monoclinic HfO2, hafnium-site silicon neighboring interstitial oxygen, charge -1, spin 1/2, about C1 symmetry, nucleus: Hf with 7 O at 2.04 to 2.27 Å, 2.14 Å from the atom with the most spin | DD-PBE0 on HSE06 geometries (remark: this charge is never the stable one; the isotropic part lacks core polarization) | ¹⁷⁷Hf Fermi contact hyperfine interaction -8.61 MHz | ¹⁷⁷Hf anisotropic hyperfine parameter b (A∥ = a + 2b) -0.53 MHz